r2SCAN+rVV10 shifted to the HSE06 gap gives HgCdSnSe$_4$ (space group I-4) a RI at 589 nm (polarization ⊥ c) of 3.10 and a refractive index along the c axis at 589 nm of 3.16.

r2SCAN shifted to the HSE06 gap predicts that RbBa$_2$OsO$_5$ (space group Immm) has a refractive index n$_a$ at 589 nm of 2.78, a RI at 589 nm (along b) of 2.13 and a refractive index along the c axis at 589 nm of 2.21.

r2SCAN+rVV10 shifted to the HSE06 gap gives Rb$_2$TcBrCl$_5$ (space group I4mm) a RI at 589 nm (polarization ⊥ c) of 1.97 and a refractive index along the c axis at 589 nm of 2.04.

r2SCAN shifted to the HSE06 gap gives Sr$_2$CuGe$_2$O$_7$ (space group P-42$_1$m) a RI at 589 nm (polarization ⊥ c) of 1.72 and a refractive index along the c axis at 589 nm of 1.70.

r2SCAN shifted to the HSE06 gap gives Cu$_4$CoGe$_2$S$_7$ (space group C2) a refractive index at 589 nm at 11° to the c axis of 4.04, a RI at 589 nm (vibration direction 19° from a) of 4.28 and a RI at 589 nm (along b) of 4.36.

r2SCAN+rVV10 shifted to the HSE06 gap predicts that PbRaSe2 (space group Pmm2, no. 25) has a refractive index n$_a$ at 589 nm of 3.45, a RI at 589 nm (along b) of 4.09 and a refractive index along the c axis at 589 nm of 3.03.

r2SCAN+rVV10 shifted to the HSE06 gap gives Bi2Cs3K2Rb (space group No. 156) a RI at 589 nm (polarization ⊥ c) of 1.46 and a refractive index along the c axis at 589 nm of 2.36.

r2SCAN shifted to the HSE06 gap gives TlAg2(CO3)2 (space group P-1) a RI at 589 nm (vibration direction 12° from a) of 0.99, a refractive index at 589 nm at 22° to the c axis of 1.35 and a refractive index at 589 nm for light polarized at 58° to b of 1.89.

r2SCAN+rVV10 shifted to the HSE06 gap gives ErBiI$_6$ (space group C2) a refractive index at 589 nm normal to the ab plane of 2.44, a RI at 589 nm (along b) of 2.52 and a refractive index n$_a$ at 589 nm of 2.52.

r2SCAN shifted to the HSE06 gap predicts that LaCeMn$_2$Sb$_2$O$_2$ (space group P4mm) has a RI at 589 nm (polarization ⊥ c) of 3.65 and a refractive index along the c axis at 589 nm of 3.08.

r2SCAN+rVV10 shifted to the HSE06 gap predicts that BiCuSnSe$_3$ (space group P2$_1$/m) has an index of refraction at 589 nm approximately perpendicular to the bc-plane of 5.06, a refractive index at 589 nm at 7° to the c axis of 4.90 and a RI at 589 nm (along b) of 5.96.

r2SCAN+rVV10 shifted to the HSE06 gap gives C$_7$H$_4$Ag$_3$O$_5$P (space group P2$_1$/c) a refractive index n at 589 nm for polarisation normal to (100) of 1.89, a RI at 589 nm (along b) of 2.00 and a refractive index along the c axis at 589 nm of 2.17.

r2SCAN shifted to the HSE06 gap gives Pb$_2$Zn$_3$(PO$_4$)$_2$(TeO$_3$)$_2$ (space group P2$_1$/c) a refractive index (589 nm, nearly ⊥ ab plane) of 1.93, a RI at 589 nm (vibration direction 9° from a) of 2.01 and a RI at 589 nm (along b) of 2.02.

r2SCAN+rVV10 shifted to the HSE06 gap predicts that CsCaAs (space group P4/nmm) has a RI at 589 nm (polarization ⊥ c) of 2.65 and a refractive index along the c axis at 589 nm of 2.68.

r2SCAN shifted to the HSE06 gap predicts that Ag$_3$Ga$_2$AlSe$_6$ (space group I-4) has a RI at 589 nm (polarization ⊥ c) of 2.94 and a refractive index along the c axis at 589 nm of 2.80.

r2SCAN+U shifted to the HSE06 gap predicts that CuMoSbO6 (space group P42nm) has a RI at 589 nm (polarization ⊥ c) of 2.84 and a refractive index along the c axis at 589 nm of 2.63.